## V2NiH6 (space group No. 11)
DFT (r2SCAN) results
magnetic moment per atom: 0.00 μB/atom

## Mo3GeSi5 (space group No. 115)
DFT (r2SCAN) results
compression modulus: 211 GPa

## InTiWN2 (space group No. 63), ISPIN = 1
DFT (r2SCAN) results
E_form: -0.78 eV per atom

## Y6CrGe (space group No. 12)
DFT (r2SCAN) results
E_form: -0.23 eV per atom